Calculated properties

Crystal	Space group	Case	Theory	Result
Al$_{4}$CuTi	I4/mmm, no. 139	-	PET-OMAD-S (machine-learned potential)	stiffness matrix element C44 51.07 GPa
Sc$_{4}$COCl$_{4}$	-	neutral vacancy on the Sc sublattice (next to 1 C, 3 Cl and 2 O) in a sheet, 20-atom cell, from the pure elements	PET-OMat-S (machine-learned potential)	defect formation energy 2.3 eV